At the DFT-PBEsol level, Pd substituting for Pt in orthorhombic PtSi [Pnma] (under -2% of biaxial strain in the (001) plane, 25% Pd) shows a mean density of states in a window of roughly ±0.4 eV centred on EF of 0.258 states/eV per atom.
At the DFT-PBEsol level, silicon substituting for gallium in A15 Nb3Ga [Pm-3n] (1 in 8) shows a mean density of states in a window of roughly ±0.4 eV centred on EF of 1.204 states/eV per atom.